{"formula": "Mg3MnTe4", "sg": "P-4m2", "case": "transition: Néel", "xc": "r²SCAN fit to orders", "mean-field Néel temperature by the fit to orders [K]": 187, "Curie-Weiss temperature by the fit to orders [K]": -206, "magnon bandwidth by the fit to orders [meV]": 20, "magnon speed by the fit to orders [km/s]": 9.0}